{"compound": "Ag2GeSTe2", "space_group": "#36", "method": "hybrid DFT (HSE06)", "theoretical direct gap E_g,dir [eV]": 0.952}
{"compound": "VCoNi2Si5", "space_group": "#44", "system": "(100)-oriented surface, 3.8 Å film", "method": "r²SCAN+rVV10", "surface formation energy [J/m²]": 2.0}
{"compound": "SrLaZn2Si2", "system": "(11-20) film, about 8 Å thick (on the ordered crystal's own axes), with Gd for the outermost La", "method": "DFT-PBEsol", "average distance from each atom to its closest neighbor [Å]": 2.626, "geometric thickness (center to center of the outermost atoms) [Å]": 6.452, "shortest interatomic distance between a substituted site and the remainder of the film [Å]": 2.965}
{"compound": "ScSbS3", "space_group": "#11", "method": "r²SCAN+D3(BJ)", "average layer spacing d_avg [Å]": 9.068}
{"compound": "Ru2RhAl3", "space_group": "#123", "system": "gold atom occupying a rhodium lattice site, 1 in 4", "method": "WC", "N(E) within ~0.4 eV of E_F [states/eV per atom]": 0.517}
{"compound": "Rb2PdF2Cl2", "space_group": "#25", "system": "neutral fluorine vacancy, 28-atom cell", "method": "DD-r²SCANH", "theoretical HOMO-LUMO energy gap ΔE_HL [eV]": 4.722, "total magnetization of the cell [μ_B]": 1, "largest local magnetic moment (spin contribution) [μ_B]": 0.686}
{"compound": "Ti2RhC", "space_group": "#166", "method": "PBEsol+DMFT", "largest screened d-shell local moment in the paramagnetic phase [μ_B]": 0.097, "largest instantaneous d-shell moment m_inst [μ_B]": 1.538, "effective mass enhancement": 1.140}
{"compound": "Ge2TeS2", "space_group": "Cc", "method": "DFT (r2SCAN)", "unit-cell edge length a [Å]": 9.310, "length of lattice vector b [Å]": 14.86, "c lattice constant [Å]": 6.809}
{"compound": "LaNi2SnP", "space_group": "P4/nmm", "method": "SevenNet-0 (machine-learned potential)", "atomic volume [Å³ per atom]": 18}
{"compound": "cubic antiperovskite Ca3SnO", "system": "bromine atom occupying an oxygen lattice site, 1 in 8", "method": "DFT (r2SCAN)", "theoretical HOMO-LUMO energy gap ΔE_HL [eV]": 0.000}
{"compound": "HfNbZn2", "space_group": "#123", "system": "neutral hafnium vacancy, 32-atom cell, from the pure elements", "method": "vdW-DF-C09", "remark": "doubtful: it includes the strain energy of another functional's geometry", "defect formation enthalpy ΔH_f [eV]": 3.2}
{"compound": "BaCrSeO6", "space_group": "#5", "method": "DFT (r2SCAN)", "unit-cell edge length a [Å]": 5.060, "length of lattice vector b [Å]": 8.506, "c lattice constant [Å]": 5.769}
{"compound": "rhombohedral perovskite LaCuO3", "system": "erbium atom occupying a lanthanum lattice site, 1 in 8", "method": "hybrid DFT (HSE06)", "N(E) within ~0.4 eV of E_F [states/eV per atom]": 0.029, "spin polarization near E_F [%]": 11.31, "total magnetization of the cell [μ_B]": 10.99, "largest local magnetic moment (spin contribution) [μ_B]": 2.968}
{"compound": "Hf2ZrPd9", "space_group": "#123", "system": "neutral palladium vacancy (site 4 of 4), 24-atom cell", "method": "DFT (r2SCAN)", "remark": "doubtful: the average over energy may be far from the value at the Fermi level itself, and can even change the other way", "N(E) within ~0.4 eV of E_F [states/eV per atom]": 0.427}
{"compound": "In3P2Sb", "space_group": "#36", "system": "(110)-oriented surface, 8.4 Å film", "method": "DFT (LDA)", "electron affinity χ [eV]": 4.1}
{"compound": "Ta6W5Co", "space_group": "#71", "method": "PET-OMat-S (machine-learned potential)", "elastic Debye temperature θ_D [K]": 285.7}
{"compound": "IrAsSe", "space_group": "#198", "method": "DFT (r2SCAN)", "optical transition energy (median) [eV]": 4.091}
{"compound": "Sc2MnS4", "space_group": "C2/m", "system": "Fe substituting for Mn, 1 in 4", "method": "r²SCAN+rVV10", "remark": "doubtful: it includes the strain energy of another functional's geometry", "substitution energy E_sub [eV]": 1.4}
{"compound": "RbAgHgSe2", "space_group": "#12", "method": "SevenNet-0 (machine-learned potential)", "remark": "doubtful: it relaxed to a cell whose proportions differ from the given one's by over 8%", "bulk modulus B_0 [GPa]": 18}
{"compound": "AuSn3Sb", "space_group": "#14", "system": "(001)-oriented surface, 12.0 Å film", "method": "DFT-PBEsol", "theoretical band gap [eV]": 0.0}
{"compound": "Ti2MoGe6", "space_group": "C222", "system": "(001) surface, 6.7 Å film", "method": "HSE12", "N(E) within ~0.2 eV of E_F [states/eV per atom]": 0.477}
{"compound": "PdAuCu3", "space_group": "#15", "method": "DFT (r2SCAN)", "N(E) within ~0.2 eV of E_F [states/eV per atom]": 0.289}
{"compound": "MgAl2B6", "space_group": "#191", "method": "r²SCAN+D4", "remark": "doubtful: it includes the strain energy of another functional's geometry", "heat of formation [eV atom⁻¹]": -0.2}
{"compound": "NbCu2Zn3", "space_group": "#123", "system": "tin atom occupying a zinc lattice site (14-fold site), 1 in 12", "method": "hybrid DFT (HSE06)", "N(E) within ~0.4 eV of E_F [states/eV per atom]": 0.281}